Calculated properties

Compound  System  Functional  Remark  Result
substitutional N on the O site near the interface of Al₂O₃ on Al₀.₂₅Ga₀.₇₅N(0001)  Ga-face (0001) Al₀.₂₅Ga₀.₇₅N/a-Al₂O₃ interface 1, site 4.7 Å into the Al₂O₃, bonded to 3 Al  r2SCAN  one site in one model; includes a wider rearrangement of the stack; the same calculation in HSE06 missed its lab check  effective correlation energy U (negative for negative-U behavior), charge state +1 -0.94 eV; effective correlation energy U (negative for negative-U behavior), charge state 0 0.96 eV
nitrogen vacancy near the Si₃N₄/Si(001) interface  2.3 Å from interface 2 in a-Si₃N₄, coordinated by 3 Si  TASK  one site in one model; includes a wider rearrangement of the stack; the carrier is trapped on other atoms nearby; its rebonding leaves an atom further out short of a bond; the same calculation in HSE06 missed its lab check  effective correlation energy U (negative for negative-U behavior), charge state 0 0.17 eV
interstitial H near the interface of Hf0.5Zr0.5O2/SiO2 on Si(001)  3.1 Å into the amorphous Hf0.5Zr0.5O2 from interface 2, the first interface of SiO2 with Hf0.5Zr0.5O2, bonded to 1 O at charge +1, bonded to 2 Hf + 1 Zr at charge -1  r2SCAN  one site in one model; the H stays a proton, with its electrons on the stack's own atoms; the same calculation in HSE06 missed its lab check  effective correlation energy U (negative for negative-U behavior), charge state 0 -0.92 eV
interstitial H near the interface of HfO2 on In-terminated InAs(001)  7.1 Å into the InAs from interface 2, the lower cation-terminated (001) face of InAs against HfO2, bonded to 1 As at charge +1, bonded to 1 In at charge -1  HSE06  one site in one model; its depth differs with its charge; this method missed its lab check  effective correlation energy U (negative for negative-U behavior), charge state 0 -0.95 eV
interstitial H near the interface of HfSiO4 on Si(001)  0.1 Å into the Si from interface 2, the lower (001) face of Si against HfSiO4, bonded to 1 O at charge +1, bonded to 1 Si at charge -1  r2SCAN  one site in one model; its rebonding leaves an atom further out short of a bond; the same calculation in HSE06 missed its lab check  effective correlation energy U (negative for negative-U behavior), charge state 0 -0.31 eV
interface-adjacent H interstitial at the coherent Al₀.₅Ga₀.₅N/GaN(0001) heterointerface  0.1 Å into the Al0.5Ga0.5N from interface 2, the N face, (000-1), of GaN against Al0.5Ga0.5N, bonded to 1 Ga + 1 N at charge +1, bonded to 2 Al + 1 Ga at charge -1  TASK  one site in one model; the same calculation in HSE06 missed its lab check  effective correlation energy U (negative for negative-U behavior), charge state 0 -2.07 eV
substitutional zinc (Zn_Si) near the interface in an amorphous SiO₂-on-InGaZnO₄ stack, both layers amorphous  0.5 Å from interface 2 in a-SiO₂, coordinated by 4 O  TASK  one site in one model; includes a wider rearrangement of the stack; involves a charge at which the stack's own anions bond to each other; not converged with the cell's size; the same calculation in HSE06 missed its lab check  effective correlation energy U (negative for negative-U behavior), charge state -1 0.68 eV
interstitial O atom in the vicinity of the a-HfO₂/a-In₂O₃ interface  0.0 Å into amorphous HfO₂ from interface 1, bonded to 1 Hf + 2 O at charge +2 and to 2 Hf + 1 In at charge -2  r2SCAN  one site in one model; not converged with the cell's size; the same calculation in HSE06 missed its lab check  effective correlation energy U (negative for negative-U behavior), charge state +1 0.13 eV; effective correlation energy U (negative for negative-U behavior), charge state 0 1.06 eV; effective correlation energy U (negative for negative-U behavior), charge state -1 -0.60 eV